Simulation summary

r²SCAN+rVV10 run on NbRuW17S35 (P3m1, #156) (remark: the magnetic order is undecided) finished: total magnetic moment per atom = 0.05 Bohr magnetons per atom
r²SCAN+rVV10 run on Ga8Al8GeSi3Sb8Te4 (P222, #16) finished: formation energy = -0.20 eV/atom
r²SCAN+rVV10 run on A-type La2O3 finished: crystal density = 6.66 g/cm3, E_coh per atom = 7.14 eV/atom; vs measured: density 6.51 g/cm³ (approximate), cohesive energy 7.0141 eV per atom (0 K)
r²SCAN+rVV10 run on CsAg7Cd8 (P-31m, #162) finished: total magnetic moment per atom = 0.00 Bohr magnetons per atom
DFT (r2SCAN) run on Tm2O2Te (I4/mmm) finished: volume = 18.2 Å³ per atom
DFT (r2SCAN) run on CoBe12 (I4/mmm, #139), (310) surface, no spin finished: E_surf = 1.89 J/m2
RPBE run on Ni3Ga3Al (R3m, #160), (01-15) surface finished: energy of hydrogen adsorption with the revised Perdew–Burke–Ernzerhof (RPBE) functional = -0.23 eV
DFT (r2SCAN) run on BiZr8Te15 (C2/m, #12) finished: volume = 32.1 Å³ per atom
hybrid DFT (HSE06) run on Sr3IrO6 (P21/c) finished: theoretical Eg = 1.95 eV
DFT (r2SCAN) run on NaInS2 (R-3m) finished: total magnetic moment per atom = 0.00 Bohr magnetons per atom
DFT (r2SCAN) run on Cs2SmYS4 (Pmma) finished: decomposition energy (negative if stable) = 1 meV per atom
r²SCAN+D4 run on Ra5Hg3Sb (Cmcm, #63) finished: total magnetic moment per atom = 0.00 Bohr magnetons per atom
DFT (r2SCAN) run on Ti9C6Bi2 (P-31m) finished: modulus of elasticity in shear = 60 GPa, modulus of elasticity in tension = 157 GPa
DFT (r2SCAN) run on BaBe2WN4 (P31c, #159), (0001) surface finished: E_surf = 0.50 J/m2
r²SCAN+rVV10 run on ZnInI3 (Pmma) finished: modulus of elasticity in shear = 7 GPa, modulus of elasticity in tension = 18 GPa
DFT (r2SCAN) run on Ti2InN (R-3m, #166) finished: formation energy = -1.08 eV/atom